Compound & Symmetry & Case & Theory & Remark & Result \\
\hline
Mg$_{3}$HfB$_{4}$ & P-6m2, no. 187 & - & DFT (PBEsol) & - & atomic volume 12.7 Å³/atom \\
Th2N2Se & P-3m1 & - & DFT (r2SCAN) & - & shear modulus μ 63 GPa; Young's modulus 162 GPa \\
RhInSn (010) surface & Fmmm, no. 69 & - & PET-MAD, on a structure that it relaxed and DFT didn't & - & E$_{ads}$(O) (MLIP relaxation and energy) 0.28 eV; E$_{ads}$(CO) from MLIP relaxation -1.34 eV; ΔE$_{ads}$(O) − ΔE$_{ads}$(CO) (MLIP energies, MLIP-relaxed geometry) 1.61 eV \\
CuScO$_{2}$ doped to 10^20.5 cm⁻³ with calcium, grown at 450 °C in 10^−0.5 bar of hydrogen with anion and copper shares of 1 and 0.5 respectively, and subsequently annealed at 450 °C & - & - & VASP (PBEsol with hybrid band edges) & hydrogen from H2 or its compound with the anion, whichever gives it the lower chemical potential & acceptor ionization energy 0.256 eV \\
Cs$_{2}$BiF$_{5}$ & Cmcm, no. 63 & - & DFT (r2SCAN) & - & formation energy per atom -2.81 eV atom⁻¹ \\
Li$_{8}$HgCd$_{3}$Cl$_{16}$ & Pm, no. 6 & - & r²SCAN+rVV10 & - & E$_{hull}$ (compound itself excluded from the hull) 35 meV/atom \\
gallium-doped germanium with a dopant concentration of 10^20.35 cm⁻³, grown at 400 °C under a hydrogen partial pressure of 10^−1 bar and subsequently annealed at 300 °C & - & - & VASP (PBEsol with hybrid band edges) & - & log10 p (cm^-3) 20.35 \\
BaNi$_{4}$Ge (010) surface & Cmmm, no. 65 & spin polarization neglected & DFT (r2SCAN) & - & surface energy γ 1.02 J/m^2 \\
CsRbF & P-3m1, no. 164 & - & vdW-DF3-opt2 & - & formation energy per atom -1.78 eV atom⁻¹ \\
CuAlI4 & I-4 & - & DFT (r2SCAN) & - & magnetic moment 0.00 μ_B/atom \\
Cs$_{3}$Cd$_{2}$Cl$_{2}$F$_{5}$ & I4/mmm, no. 139 & - & hybrid DFT (HSE06) & - & computed smallest direct gap 5.16 eV \\
lead metatantalate (PbTa$_{2}$O$_{6}$) & P-31m, no. 162 & - & DFT (r2SCAN) & - & volumetric mass density 8.44 g/cc; cohesive energy per atom 6.71 eV atom⁻¹ \\